Calculated properties

| Compound | Space group | Functional | Result |
|---|---|---|---|
| monoclinic Mo$_3$TeS$_2$Se$_3$ | Cm | TASK | directional harmonic mean hole mass ⟨1/m$_h$*⟩⁻¹ 0.944 m₀ |
| Ba4P2S | Cmce | MACE-MPA-0 (machine-learned potential) | formation energy from the elements -1.13 eV per atom |